At the r2SCAN level, a two-dimensional crystal of CoAuF6 in P-1 (2 layers) shows a magnetic moment of 0.50 μ_B/atom.
According to WC, TiHfFeLiO6 in R3 (remark: doubtful: it includes the strain energy of another functional's geometry) has an E_f of -2.56 eV atom⁻¹.
At the r2SCAN level, InBaSb in Pnma shows a lattice parameter a of 8.454 Å, a unit-cell parameter b of 5.232 Å, a cell parameter along the c axis of 10.07 Å, a D_calc of 5.576 g/cm^3, a mean nearest-neighbour (NN) spacing of 3.098 Å and a minimum interatomic distance of 2.919 Å.
According to r2SCAN, a P atom occupying a N lattice site (P(N)) (next to 3 Hf and 3 Sc) in HfSc2N3 in P-3m1 (1 in 12) has a density of states within about 0.4 eV of the Fermi energy of 0.181 states/eV per atom.
According to r²SCAN+SOC, the (110) facet of InHf2B2 in Cmmm (6.1 Å film) has a workfunction of 3.66 eV.
At the vdW-DF3-opt2 level, a Te atom occupying a P lattice site (Te(P)) in NiIrCaP2 in I-4m2 (1 in 10) (remark: doubtful: it includes the strain energy of another functional's geometry) shows a substitutional energy of 1.29 eV.
According to OFR2, MgYIr4 in F-43m has a density of states within about 0.4 eV of the Fermi energy of 0.802 states/eV per atom.
According to HSE06, BiInRb2BrCl5 in P1 has an E_f of -1.42 eV atom⁻¹.
At the r2SCAN level, a neutral Ca-on-La antisite in CaLaNi4Ge2 in P-6m2 (32-atom cell) shows a mean outward relaxation of the nearest neighbours around the defect of -0.011 Å and a maximum host-atom displacement of 0.070 Å.
According to SCAN+rVV10, the (11-20) facet of LuTeH in P-6m2 (5.8 Å film) (remark: doubtful: it includes the strain energy of another functional's geometry) has a surface energy σ of 1.02 J/m2.
According to PBEsol, the (110) facet of Ni4PtFeMn4 in P4mm (8.2 Å film) has a density of states within about 0.2 eV of the Fermi energy of 0.826 states/eV per atom, a spin polarization ratio near the Fermi energy of -13.83 % and a largest local spin magnetic moment μ_spin of 3.675 μB.
At the HSE06+D3 level, SnTeS4 in C2/m shows an average interlayer spacing of 6.125 Å.